Calculated properties

Task: estimate the r²SCAN result for interfacial Co at coincident Mo(110)/TiN(001) (areal solute density 1/0.84 nm⁻², commensurate 12:10 surface cells, θ = 26.2°, ε(TiN) = -1.9%, -4.1%) (remark: not checked against measurements; an idealized interface, with no sites tried inside the TiN).
Answer: solute segregation energy to the lowest-energy site from a substitutional site in bulk Mo (negative if bound) -1.24 eV

Task: estimate the r²SCAN result for Pd at the Σ13 (431)[-111] symmetric tilt grain boundary in bcc Mo (substituting on the most compressed Mo site, one solute atom per 1.01 nm²) (remark: this method missed its lab check).
Answer: solute segregation energy, referenced to a substitutional site in bulk Mo (negative values favour segregation) -0.86 eV

Q: What does GGA-PBEsol give for Co at the coincidence interface of Mo(110) with Si-terminated 3C-SiC(111) (one solute atom per 0.84 nm², matched at 6:5 surface cells, rotated by 19.5°, SiC strained by 2.3% and 0.2%) (remark: not checked against measurements; an idealized interface, with no sites tried inside the SiC)?
A: The solute segregation energy to the lowest-energy site from a substitutional site in bulk Mo (negative if bound) is -0.72 eV.

Q: What does r²SCAN give for In segregant at the coincidence interface between Mo(110) and β-Si3N4(0001) (areal solute density 1/1.05 nm⁻², commensurate 15:2 surface cells, θ = 19.5°, ε(Si3N4) = 3.6%, 1.5%) (remark: not checked against measurements; an idealized interface, with no sites tried inside the Si3N4)?
A: The solute segregation energy to the lowest-energy site from a substitutional site in bulk Mo (negative if bound) is -1.13 eV.